Computed values

free-standing ZrO2 slab (parent phase: polar orthorhombic Pca21, orientation: (101), cation layers: 8), biaxially strained by +1.5%, positive and negative faces capped with OH⁻ and H⁺ respectively, 1 of each per 38 Å² cell, polar axis [001] by one-shot HSE06 on r2SCAN+rVV10 orbitals and geometries (remark: this method missed its lab check; sensitive to the arrangement of H; the k-mesh can miss a band edge) → ionisation potential from the bulk valence band maximum at the positively polarised face 8.16 eV, bulk-based ionization potential (IP) of the negative polar face 6.72 eV
m-Hf0.5Zr0.5O2 (111) slab in vacuum (P21/c, 5 cation layers), Hf planes alternating with Zr planes, H2O coverage: 1 per 49 Å² cell on each face by one-shot HSE06 on r2SCAN+rVV10 orbitals and geometries (remark: not checked against measurements; sensitive to the arrangement of H; the k-mesh can miss a band edge) → E_vac − E_VBM at the surface with the higher E_vac 7.78 eV, surface ionization potential on the side where the vacuum level lies lower 7.75 eV, E_EA on the high-vacuum-level side of the film 2.22 eV, χ (surface with lower E_vac) 2.19 eV, theoretical energy band gap (counting any surface states) 5.56 eV